Computed values

gaseous OsO2, name: osmium dioxide
functional: r²SCAN-D4//ωB97X-D3(BJ)
remark: not checked against measurements
adiabatic ionisation energy: 9.84 eV
EA (vertical): 2.50 eV
adiabatic electron affinity (AEA): 2.69 eV

α-cristobalite SiO2(101) with 4.9 single silanols per nm², band of the umbrella of SiH3 bonded to O (one mode per cell) at the reacting site before the step O-SiH3* + H2O → O-SiH2(OH)* + H2 (earlier: SiH3(NiPr2) binds at O-H and loses NiPr2 as HNiPr2), 1.6 nm² cell
functional: DFT-PBEsol
remark: not checked against measurements; rough, from few k-points
infrared intensity per cell, sum of the two in-plane polarizations: 33 km/mol

Nb₇Ru₆B₈ (P6/m), at the r2SCAN equilibrium geometry
functional: r²SCAN+SOC
areal ballistic conductance for transport normal to the (0001) plane: 0.464 ×10¹⁵ S/m²
areal ballistic conductance for transport normal to the (10-10) plane: 0.210 ×10¹⁵ S/m²
areal ballistic conductance for transport normal to the (11-20) plane: 0.208 ×10¹⁵ S/m²
areal ballistic conductance for transport normal to the (10-11) plane: 0.443 ×10¹⁵ S/m²

dissociation of gaseous AsH(SiH₃) into AsH and SiH₃
functional: B2GP-PLYP-D3(BJ)//ωB97X-D3(BJ)
remark: not checked against measurements
bond dissociation energy (BDE) at 0 K: 2.56 eV

hexagonal La₂O₃ (P-3m1), La-site vacancy paired with a B-on-La substitution, ground-state configuration along the migration path
functional: DFT (r2SCAN)
remark: a rival form or path lies close; not checked against measurements
lowest principal value of the force dipole tensor at defect charge q = -3, Fermi level at the top of the valence band (positive when it dilates the crystal): -0.7 eV
middle eigenvalue of the elastic dipole tensor, charge state -3, EF at the valence band maximum (positive for lattice expansion): 11.7 eV
highest principal component of the elastic dipole tensor, P_max (charge state -3, Fermi level at the valence band maximum, positive for expansion of the host): 17.1 eV

Al₃Hf (I4/mmm), hop of a host Al atom into an adjacent Al vacancy, Al(4d) → equivalent Al(4d) in the Al3Ti-type (D0_22) structure, d = 2.77 Å, jump vector (-0.5, -0.5, 0) in units of a, b, c
functional: r²SCAN + a wind-force scattering model
remark: this method missed its lab check; the scattering model may not suit this case; its sign is often wrong in transition metals
wind effective charge–resistivity product K for current along the hop direction (negative if the atom is pushed with the electrons): -78 micro-ohm cm

4H-SiC, W-on-Si substitution, 4H polytype, charge +1, spin 1/2, on the quasi-cubic site of Si, about Cs symmetry, nucleus: Si with 4 C at 1.88 to 1.89 Å, 3.18 Å from the atom with the most spin
functional: PBEsol on HSE06 geometries
remark: the isotropic part lacks core polarization
Si-29 contact hyperfine constant: -65.4 MHz
anisotropic ²⁹Si hyperfine constant b (A∥ = a + 2b): -4.12 MHz

SiO* on Si-terminated Mo₃Si(110)
functional: detailed balance with unit sticking on RPBE//rev-vdW-DF2
remark: the same calculation in rev-vdW-DF2 missed its lab check on binding energies
base-10 logarithm of the desorption rate constant in s⁻¹ at 200 °C: -6.0
base-10 logarithm of the desorption rate constant in s⁻¹ at 300 °C: -2.1
base-10 logarithm of the desorption rate constant in s⁻¹ at 400 °C: 0.6

SrAu₃Ge (P4/nmm), at the r2SCAN equilibrium geometry
functional: LAK
areal ballistic conductance for transport normal to the (001) plane: 0.549 ×10¹⁵ S/m²
areal ballistic conductance for transport normal to the (100) plane: 0.472 ×10¹⁵ S/m²
areal ballistic conductance for transport normal to the (110) plane: 0.413 ×10¹⁵ S/m²
areal ballistic conductance for transport normal to the (101) plane: 0.560 ×10¹⁵ S/m²
areal ballistic conductance for transport normal to the (111) plane: 0.522 ×10¹⁵ S/m²

amorphous In-Ga-Zn oxide (In:Ga:Zn = 2:1:3), Zn atom (bonded to 5 O at 1.94 to 2.43 Å), defect-free, quenched sample 1
functional: LAK on r²SCAN geometries
remark: such values missed their lab check; a learned potential made the glass
⁶⁷Zn C_Q: -19.6 MHz

capture of a free electron by vapor-phase TaF₂(OH) with dissociation to TaF₂⁻ + OH
functional: CCSD(T)//ωB97X-D3(BJ)
remark: not checked against measurements; a ground state's spin is unsure
thermochemical threshold Eth(0 K): 4.14 eV

bare W(110), isopropoxodimethylaluminium adsorbed on a full inhibitor layer of acetylacetone (enol) (bound by Hacac → C5H7O2* + ½ H2; 2.7 per nm²), less one molecule per cell,, 1.48 nm² cell
functional: transition-state theory on r²SCAN+rVV10
remark: not checked against measurements; with estimated vibrations
Arrhenius E_des for intact molecular desorption at 250 °C: 2.55 eV
log10 of the attempt frequency for molecular desorption in s⁻¹ at 250 °C: 19.9
log10 of the rate constant for non-dissociative desorption in s⁻¹ at 150 °C: -10.5
log10 of the rate constant for non-dissociative desorption in s⁻¹ at 250 °C: -4.6
log10 of the rate constant for non-dissociative desorption in s⁻¹ at 350 °C: -0.7

monoclinic HfO₂, F-on-O substitution paired with a C-on-O substitution, charge 0, spin 1/2, on the O site with 4 Hf at a mean 2.20 Å and the O site with 3 Hf at a mean 2.08 Å, about C1 symmetry, nucleus: O with 3 Hf at 2.04 to 2.16 Å, 2.99 Å from the atom with the most spin
functional: DD-PBE0 on HSE06 geometries
remark: this charge is never the stable one
isotropic ¹⁷O hyperfine constant A_iso: -5.35 MHz
¹⁷O anisotropic HFCC A_aniso (A∥ = A_iso + 2A_aniso): -3.56 MHz
¹⁷O quadrupole coupling constant: -0.69 MHz
∫(ρ↑ − ρ↓) dV over the atom's Voronoi cell: 0.024 electrons

TiAl (P4/mmm), free-standing [100] NW (diameter 0.45 nm), indices of the four-atom cell, 4 atoms per repeat, as Al2Ti2
functional: DFT (r2SCAN)
remark: magnetic here, unlike the bulk, perhaps spuriously
Fermi-level DOS per atom: 0.767 states/(eV atom)

B(CH₃)₃ + Zn(C₂H₅)₂ → B(CH₂CH₃)(CH₃)₂ + Zn(C₂H₅)(CH₃) (gas-phase ligand exchange)
functional: PBE0-D3(BJ)//ωB97X-D3(BJ)
remark: not checked against measurements
298 K enthalpy of the transition structure for elementary step 1 of 2 on the singlet PES relative to infinitely separated reactants: 10.9 kJ/mol

InGaZnO₄ in a low-density amorphous state at 4.75 g/cm³, O atom (bonded to 2 In, 1 Ga and 1 Zn; 3.41 Å from the defect) at an O vacancy holding one H (charge +1; as H on metal; the missing O was bonded to 1 In and 2 Ga; nearest metals In at 2.0 Å, Ga at 2.7 Å, Ga at 2.9 Å, Zn at 3.2 Å and Zn at 3.3 Å)
functional: LAK on r²SCAN geometries
remark: such values missed their lab check; a learned potential made the glass; includes a lasting rearrangement of the glass; the sign means little, as η is near 1
C_Q (e²qQ/h) of ¹⁷O: 3.07 MHz

an isolated pair of neutral Ne and Ir atoms, lowest electronic state found, spin-unrestricted
functional: scalar-relativistic r²SCAN
number of unpaired electrons (nα − nβ) at r = 1.3 Å: 1
number of unpaired electrons (nα − nβ) at r = 1.4 Å: 1
number of unpaired electrons (nα − nβ) at r = 1.5 Å: 1
number of unpaired electrons (nα − nβ) at r = 1.6 Å: 1
number of unpaired electrons (nα − nβ) at r = 1.8 Å: 1
number of unpaired electrons (nα − nβ) at r = 2 Å: 3

AlN(0001), with NH2 on three in four of the top Al atoms and NH3 on the rest, carrying the product of N-H* + RuO4 → N-RuO3(OH)*, reaction RuO3(OH)* + H2 → RuHO2(OH)2*, 1.00 nm² supercell
functional: r²SCAN+rVV10
remark: not checked against measurements; the polar slab has an unscreened field; the reference surface relaxed to a lower form; the surface rearranged as it relaxed
saddle-point energy relative to the isolated reactants: 2.01 eV
largest Ea from a path minimum: 2.08 eV

the aqueous cleavage of the Si-Cl bond of SiCl2(OH)-Cl by F⁻, 3 further explicit waters, etchant at 1 mol/L, an alternative to the lowest path found, associative path
functional: DLPNO-CCSD(T)/CBS//B3LYP-D4 plus ωB97M-V/SMD solvation
remark: this method missed its lab check
free energy of activation ΔG_act (25 °C, max. rise from reactants or any prior minimum): 56.7 kJ/mol

the reaction AlH2(N(CH3)2)* → AlH2* + N(CH3)2* on Al-terminated Al3Ti(110)
functional: harmonic transition-state theory on rev-vdW-DF2
remark: this method missed its lab check on barriers
log10(kf/s⁻¹) at 200 °C: 4.3
log10(kf/s⁻¹) at 300 °C: 5.9
log10(kf/s⁻¹) at 400 °C: 7.0
log10 kb (s⁻¹ per site, unit coverages) at 300 °C: 8.0
log10 γ at 300 °C, γ = reaction probability per gas-surface collision: 0.0

perovskite cell of 8 SrTiO₃ units with 4 of its strontium atoms replaced by barium, one quasi-random cell, (001) film at -3% biaxial strain, space group P42mc, pseudocubic axes a ≤ b, single domain at 0 K and fixed strain
functional: DFT (LDA)
remark: the same calculation in r2SCAN+rVV10 missed its lab check; for one orientation of the dopants; the cell is polar, so this may be a frozen ferroelectric's response; omits the quantum motion that keeps real SrTiO3 non-polar
large-signal out-of-plane permittivity over ±1 MV/cm: 26.7
change in out-of-plane polarization from 0 to 1 MV/cm, for the stiffer sign of the field: 2.18 μC/cm²
out-of-plane energy storage density at 1 MV/cm (stiffer polarity): 1.08 J/cm³

SiHCl₃* → SiHCl₂* + Cl* step on ruthenium/silicon-terminated CsCl-type RuSi(110)
functional: RPBE//rev-vdW-DF2
remark: it probably has a faster way to split; DFT didn't follow the whole path
Ea,app (from the gas-phase reactant): 1.49 eV

amorphous Si₃N₄ with 4.3×10¹⁴ cm⁻² NH₂ and 4.3×10¹⁴ cm⁻² NH, inhibitor layer of iodoethane (bound by EtI + H* → C2H5* + HI), 1.16 nm² supercell
functional: ωB97M-V//r²SCAN+rVV10
remark: r2SCAN+rVV10 missed its lab check on layers' densities and losses; one patch of a glass that a learned potential made; the full layer is unfavourable at 200 °C and 100 Pa; the slab has a lower form; this layer may not form
full-layer coverage, until sites run out or further molecules gain over 0.5 eV less than the first: 5.2 molecules per nm²

RhSi (Pnma), hop of a host Si atom into an adjacent Si vacancy, 3.71 Å hop along (-0.5, 0, -0.39) in fractional coordinates
functional: RPBE + a wind-force scattering model
remark: the same calculation in r2SCAN missed its lab check; may be far off, as the crystal has few carriers; the calculated sign isn't robust; its sign is often wrong in transition metals
wind effective charge–resistivity product K for current along the hop direction (negative if the atom is pushed with the electrons): -128 micro-ohm cm